Formula & Symmetry & Theory & Remark & Enthalpy of formation [eV per atom] \\
\hline
Au$_3$Ag$_3$Sn$_2$ & No. 6 & GGA-PBE & - & -0.07 \\
CoFe & No. 65 & MACE-MPA-0 (machine-learned potential) & - & -0.01 \\
Sc$_2$HfGeO$_7$ & No. 36 & GGA-PBE & - & -2.83 \\
Nb$_2$Mo$_2$Ge$_3$Si$_5$ & No. 38 & SCAN & doubtful: it includes the strain energy of another functional's geometry & -0.34 \\
Mg$_2$SnO$_4$ & No. 55 & RPBE & - & -2.07 \\
SbGa$_3$N$_2$AsP & No. 8 & GGA-PBE & - & 0.06 \\
NaBiTi$_2$O$_6$ & No. 12 & MACE-MPA-0 (machine-learned potential) & - & -2.57 \\
Sb$_3$Ga$_3$P$_2$As$_4$ & No. 8 & GGA-PBE & doubtful: it includes the strain energy of another functional's geometry & -0.07 \\
TaZr2Si3C6 & P3m1 & r²SCAN & doubtful: it includes the strain energy of another functional's geometry & -0.16 \\
Be3CdO4 & I-42m & GGA-PBE & - & -2.09 \\
Cd$_2$ZnS$_3$ & No. 44 & GGA-PBE & - & -0.70 \\
La$_6$PbSn & No. 123 & GGA-PBEsol & doubtful: it includes the strain energy of another functional's geometry & -0.46 \\